{"compound": "perovskite SrTiO3 with 1 Ca for Sr and 1 Hf for Ti in 8 formula units", "system": "one quasi-random cell, stress-free, space group P1, pseudocubic axes a ≤ b ≤ c, single domain at 0 K and fixed strain", "method": "DFT (LDA)", "remark": "the same calculation in r2SCAN+rVV10 missed its lab check; the perovskite cell's tilts and polarity may come from its cation order; a very soft mode makes the permittivity uncertain along one axis; functionals disagree over twofold along one direction; the cell is polar, so this may be a frozen ferroelectric's response; omits the quantum motion that keeps real SrTiO3 non-polar", "mean static relative permittivity": 342, "static κ along the a axis": 189, "ε_b(0)": 101, "static dielectric tensor component ε_cc": 740}
{"compound": "Hf₀.₇₅Zr₀.₂₅O₂ (Pca2₁) doped with Ge at 3.12% of the cation sublattice", "system": "fully relaxed Hf₂₃Zr₈GeO₆₄ supercell, one special quasi-random structure", "method": "DFT-HSE06", "orientationally averaged static dielectric constant, clamped cell": 22.4, "static dielectric tensor component ε_11 at fixed strain, with 1 along the long axis a": 19.0, "ε_22^S (static)": 24.5, "static k value along the polar c axis at fixed strain": 23.5}
{"compound": "polar orthorhombic (Pca21) ZrO2 with Ga on 3.12% of the cation sites and V on 3.12% of the cation sites", "system": "stress-free, one quasi-random Zr30GaVO64 cell", "method": "DFT-HSE06", "orientationally averaged static dielectric constant, clamped cell": 28.0, "static dielectric tensor component ε_11 at fixed strain, with 1 along the long axis a": 22.0, "ε_22^S (static)": 30.3, "static k value along the polar c axis at fixed strain": 31.9}
{"compound": "monoclinic (P21/c) Hf0.5Zr0.5O2 with Sc on 9.38% of the cation sites and V on 9.38% of the cation sites", "system": "stress-free, one quasi-random Hf13Zr13Sc3V3O64 cell", "method": "DFT-PBEsol", "orientationally averaged static dielectric constant, clamped cell": 23.6, "smallest principal component of the clamped static dielectric tensor": 17.9, "intermediate principal clamped static permittivity ε^S": 25.1, "largest principal low-frequency dielectric constant, clamped (fixed strain)": 27.7}
{"compound": "monoclinic (P21/c) Hf₀.₅Zr₀.₅O₂ where Al occupies 6.25% of the cation sites and H occupies 3.12% of the anion sites", "system": "fully relaxed Hf₁₅Zr₁₅Al₂O₆₂H₂ supercell, one special quasi-random structure", "method": "DFT-PBEsol", "orientationally averaged static dielectric constant, clamped cell": 18.9, "smallest principal component of the clamped static dielectric tensor": 15.7, "intermediate principal clamped static permittivity ε^S": 19.4, "largest principal low-frequency dielectric constant, clamped (fixed strain)": 21.5}
{"compound": "perovskite NaTaO3", "system": "(111) film at +2% biaxial strain, space group P21/c, pseudocubic axes a ≤ b ≤ c, single domain at 0 K and fixed strain", "method": "DFT (LDA)", "remark": "the same calculation in r2SCAN+rVV10 missed its lab check; the soft mode is very sensitive to the pseudopotentials", "mean static relative permittivity": 185, "static out-of-plane permittivity": 144, "static κ along the a axis": 160, "ε_b(0)": 160, "static dielectric tensor component ε_cc": 234}
{"compound": "charge-compensated Nd-doped tetragonal ZrO₂ (P42/nmc) with Nd on 6.25% of cation sites and vacancies on 1.56% of O sites", "system": "coherent with the (111) plane of the polar phase at -2% biaxial strain, in its own most stable orientation, one SQS supercell (Zr₃₀Nd₂O₆₃)", "method": "DFT (LDA)", "remark": "the same calculation in r2SCAN+rVV10 missed its lab check", "orientationally averaged static dielectric constant, clamped cell": 35.4, "static permittivity normal to the film at fixed strain, with its fourfold axis at about 55° to the film's normal": 41.5, "smallest principal component of the clamped static dielectric tensor": 28.1, "intermediate principal clamped static permittivity ε^S": 30.3, "largest principal low-frequency dielectric constant, clamped (fixed strain)": 47.7}
{"compound": "monoclinic (P21/c) HfO2 with Sr on 6.25% of the cation sites and W on 6.25% of the cation sites", "system": "stress-free, one quasi-random Hf28Sr2W2O64 cell", "method": "r2SCAN+rVV10", "orientationally averaged static dielectric constant, clamped cell": 19.2, "smallest principal component of the clamped static dielectric tensor": 15.5, "intermediate principal clamped static permittivity ε^S": 20.3, "largest principal low-frequency dielectric constant, clamped (fixed strain)": 21.6}
{"compound": "polar orthorhombic Hf₀.₅Zr₀.₅O₂ (space group Pca2_1) with 6.25% of the cations replaced by Y and 3.12% of the anions replaced by Cl", "system": "fully relaxed Hf₁₅Zr₁₅Y₂O₆₂Cl₂ supercell, one special quasi-random structure", "method": "DFT-HSE06", "orientationally averaged static dielectric constant, clamped cell": 23.4, "static dielectric tensor component ε_11 at fixed strain, with 1 along the long axis a": 20.3, "ε_22^S (static)": 24.8, "static k value along the polar c axis at fixed strain": 25.1}
{"compound": "polar orthorhombic (Pca21) Hf0.5Zr0.5O2 with Y on 3.12% of the cation sites and F on 1.56% of the anion sites", "system": "stress-free, one quasi-random Zr16Hf15YO63F cell", "method": "DFT-HSE06", "orientationally averaged static dielectric constant, clamped cell": 22.6, "static dielectric tensor component ε_11 at fixed strain, with 1 along the long axis a": 19.6, "ε_22^S (static)": 24.3, "static k value along the polar c axis at fixed strain": 23.9}
{"compound": "perovskite CaTiO₃ supercell of 8 formula units with 1 Ti replaced by W and 1 Ca removed", "system": "lowest-energy config. found, stress = 0, SG P1, pseudocubic a ≤ b ≤ c, single domain, 0 K, const. strain", "method": "r2SCAN+rVV10 with PBEsol's Born charges and ε∞", "remark": "this method missed its lab check; the perovskite cell's tilts and polarity may come from its cation order; the cell is polar, so this may be a frozen ferroelectric's response; r2SCAN+rVV10 overestimates undoped CaTiO3's permittivity", "mean static relative permittivity": 134, "static κ along the a axis": 119, "ε_b(0)": 151, "static dielectric tensor component ε_cc": 132}
{"compound": "P42/nmc tetragonal ZrO₂:(La,Cl), La on 6.25% of cation sites, Cl on 3.12% of anion sites", "system": "fully relaxed Zr₃₀La₂O₆₂Cl₂ supercell, one special quasi-random structure", "method": "DFT-r2SCAN", "remark": "the same calculation in r2SCAN+rVV10 missed its lab check; the tetragonal cell is distorted, and is tetragonal only on average", "orientationally averaged static dielectric constant, clamped cell": 34.1, "smallest principal component of the clamped static dielectric tensor": 23.5, "intermediate principal clamped static permittivity ε^S": 33.1, "largest principal low-frequency dielectric constant, clamped (fixed strain)": 45.6}